Computed values

Compound & Space group & System & Theory & Remark & Result \\
\hline
Pt2LaSrP2 & P-3m1, No. 164 & +2% (0001) biaxial strain, out-of-plane dimension fixed & r²SCAN & doubtful & energy relative to the unstrained cell 15.82 meV/atom \\
AgCuPt2Mn4 & C222, No. 21 & +1% (001) biaxial strain & HSE06 & - & density of states within about 0.2 eV of the Fermi level 0.291 states/eV per atom; spin polarisation near the Fermi level 0.44 %; largest spin moment on one atom 4.307 μB \\